Computed values

compound	symmetry	system	functional	remark	result
Co₄Ni₃Cu	Pmmm, orthorhombic	+3% strain applied along the [010] axis	LDA	-	first-shell Co bond distance (max.) 2.492 Å; mean ε_trans -0.956 %
Na2CoRuO4	C2/m	+2.4% biaxial strain in the (100) plane	PBE	-	first-shell Co bond distance (max.) 2.182 Å; (100) out-of-plane strain -1.759 %
CoAg2Cu	P2/m	-0.8% biaxial strain in the (010) plane	PBEsol	-	first-shell Co bond distance (max.) 2.719 Å
Co₄NiSi₁₀	Immm, orthorhombic	+0.8% isotropic strain within the (001) plane	r2SCAN	-	first-shell Co bond distance (max.) 2.318 Å; (001) out-of-plane strain -0.718 %
PtCoSi2	Pmc21	-	PBE	-	first-shell Co bond distance (max.) 2.874 Å
NiCo₃Si₈	Cmmm, orthorhombic	+0.8% isotropic strain within the (010) plane	PBE	-	first-shell Co bond distance (max.) 2.333 Å; (010) out-of-plane strain -0.956 %
W2CoPt	Pmm2	at 2 GPa	r2SCAN	-	first-shell Co bond distance (max.) 2.803 Å; volume strain εV -0.640 %
CoCuTe3	C2/m	-2% biaxial strain in the (001) plane	rev-vdW-DF2	-	first-shell Co bond distance (max.) 2.550 Å; (001) out-of-plane strain 2.475 %
CoNiSi₂	Pmn2₁, orthorhombic	-2% isotropic strain within the (100) plane	PBE	-	first-shell Co bond distance (max.) 2.741 Å; (100) out-of-plane strain 3.647 %
CoPd2NiGe4	Pm	+2% biaxial strain in the (001) plane	PBEsol	-	first-shell Co bond distance (max.) 2.981 Å; (001) out-of-plane strain -2.229 %
PtCo3Ge2Si2	Pm	-2% uniaxial strain along [001]	r2SCAN	-	first-shell Co bond distance (max.) 2.877 Å; mean ε_trans 0.697 %
MnFe2Co2	Imm2	-	PBEsol	doubtful	first-shell Co bond distance (max.) 2.461 Å
CoNiCu	C2, monoclinic	-3% isotropic strain within the (010) plane	PBEsol	-	first-shell Co bond distance (max.) 2.580 Å; (010) out-of-plane strain 2.846 %
CoNiAl₂	Pm, monoclinic	+1.6% isotropic strain within the (001) plane	PBEsol	-	first-shell Co bond distance (max.) 3.036 Å; (001) out-of-plane strain -0.873 %
TiVCo₂Si₂	Pmc2₁, orthorhombic	-1.2% strain applied along the [001] axis	PBE	-	first-shell Co bond distance (max.) 2.794 Å; mean ε_trans 0.345 %
CoCuAl	Imma	at 4 GPa	PBEsol	-	first-shell Co bond distance (max.) 2.340 Å; volume strain εV -2.312 %
Fe₂Co₂Pd₃Ni	P2/m, monoclinic	-1.6% isotropic strain within the (001) plane	PBE	-	first-shell Co bond distance (max.) 2.722 Å; (001) out-of-plane strain 0.989 %
Co4GeSi3	P21	+1.2% uniaxial strain along [010]	r2SCAN	-	first-shell Co bond distance (max.) 2.428 Å; mean ε_trans -0.422 %
RhCo₂Ni	Pmm2, orthorhombic	-	PBE	-	first-shell Co bond distance (max.) 2.636 Å
CoNbO₄	Cmmm, orthorhombic	under 5 GPa	PBEsol	-	first-shell Co bond distance (max.) 1.888 Å; volume strain εV -1.896 %
Co2PtAl	Pmmm	-1.6% biaxial strain in the (100) plane	PBEsol	-	first-shell Co bond distance (max.) 2.687 Å; (100) out-of-plane strain 1.197 %
Co3Sn3Si	Cm	-1% biaxial strain in the (001) plane	r2SCAN	-	first-shell Co bond distance (max.) 3.057 Å; (001) out-of-plane strain 1.425 %
MnCoNi6	C2/m	+0.5% biaxial strain in the (001) plane	PBE	-	first-shell Co bond distance (max.) 2.518 Å; (001) out-of-plane strain -0.467 %
Fe₃Co₂	Fmmm, orthorhombic	+2.25% isotropic strain within the (001) plane	PBEsol	-	first-shell Co bond distance (max.) 2.469 Å; (001) out-of-plane strain -1.656 %
Na₂CoSnO₄	C2/m, monoclinic	+2% isotropic strain within the (001) plane	r2SCAN	-	first-shell Co bond distance (max.) 2.181 Å; (001) out-of-plane strain -1.208 %
Co2GeSi	P21	+1.5% uniaxial strain along [100]	PBE	-	first-shell Co bond distance (max.) 2.858 Å; mean ε_trans -0.455 %
Fe₅Co₃B₄	Cm, monoclinic	-0.8% isotropic strain within the (010) plane	LDA	-	first-shell Co bond distance (max.) 2.618 Å; (010) out-of-plane strain 0.830 %
Ag₃CuCo₂Sn₂	Amm2, orthorhombic	+1.5% strain applied along the [100] axis	PBEsol	-	first-shell Co bond distance (max.) 2.889 Å; mean ε_trans -0.464 %
RhCo₁₁	Pmm2, orthorhombic	under 10 GPa	PBEsol	-	first-shell Co bond distance (max.) 2.492 Å; volume strain εV -3.780 %
Ta2Mo3Co3	Amm2	at 10 GPa	PBE	-	first-shell Co bond distance (max.) 3.082 Å; volume strain εV -4.079 %
CoPt₂NiSi₄	Pm, monoclinic	+1.5% isotropic strain within the (001) plane	PBE	-	first-shell Co bond distance (max.) 2.831 Å; (001) out-of-plane strain -1.295 %
PtCo₇Ge₇Si	Cm, monoclinic	-2% isotropic strain within the (010) plane	PBEsol	-	first-shell Co bond distance (max.) 3.020 Å; (010) out-of-plane strain 3.418 %